Calculated properties

* Cu (Fm3̄m), Zr substituting for Cu at the (111) coherent twin boundary: DFT-r2SCAN (remark: this method missed its lab check) Δγ per 1% of sites (dilute random solution estimate) -0.2 mJ/m²
* Au (Fm-3m), Cu on Au's site at the intrinsic stacking fault on (111): r2SCAN (VASP) (remark: this method missed its lab check; no larger than its uncertainty) Δγ per 1% of sites (dilute random solution estimate) 0.2 mJ/m²